DFT results

crystal & case & method & remark & result \\
\hline
pristine (1̄11) facet of m-ZrO₂ & N atom (bonded to 3 C, and to Zr of the surface) of intact adsorbed NMe3, coverage 0.75 per nm² & r2SCAN ΔSCF on r2SCAN+rVV10 geometries & its lab check passed, but had no case like this & N 1s BE (vs. E_vac of the adsorbate-free surface, one-point calibration to experiment) 405.35 eV \\
α-cristobalite SiO2(101) with 4.9 single silanols per nm² & N atom (in a molecule with no bond to the surface; bonded to 2 C and Zr; one of 4 alike) of intact adsorbed Zr(NEtMe)4, coverage 0.61 per nm² & PBEsol ΔSCF on r2SCAN+rVV10 geometries & its lab check passed, but had no case like this; at best metastable, as a reacted form is lower & N 1s BE (vs. E_vac of the adsorbate-free surface, one-point calibration to experiment) 403.08 eV \\
F-covered Si(100)-p(2×1) with all dimers doubly occupied (one F per dimer Si) & N atom (bonded to 2 C and Ta, and to Si of the surface) of intact adsorbed Ta(NMe2)5, coverage 0.85 per nm² & PBEsol ΔSCF on r2SCAN+rVV10 geometries & its lab check passed, but had no case like this; at best metastable, as a reacted form is lower & N 1s BE (vs. E_vac of the adsorbate-free surface, one-point calibration to experiment) 405.16 eV \\
Ru(0001) with a quarter monolayer of atomic oxygen adsorbed at hcp hollows in a (2×2) arrangement & N atom (bonded to 2 C and Hf, and to Ru of the surface; one of 2 alike) of intact adsorbed Hf(NEtMe)4, coverage 0.57 per nm² & r2SCAN ΔSCF on r2SCAN+rVV10 geometries & its lab check passed, but had no case like this & N 1s BE (vs. EF, one-point calibration to experiment) 397.92 eV \\
clean β-Si₃N₄(0001) surface & N atom (in C10H29N5Ta; bonded to 2 C and Ta; N-C 1.45 to 1.46 Å, N-Ta 1.99 Å) of reacted Ta(NMe2)5 (split into C8H23N4Ta (on N and Si), H (on N) and C2H6N (on Si)), coverage 0.67 per nm² & PBEsol ΔSCF on r2SCAN+rVV10 geometries & its lab check passed, but had no case like this; the surface is metastable, as it has a lower form; other products may be lower & N 1s BE (vs. E_vac of the adsorbate-free surface, one-point calibration to experiment) 404.58 eV; XPS chemical shift of N 1s from the substrate component 1.77 eV \\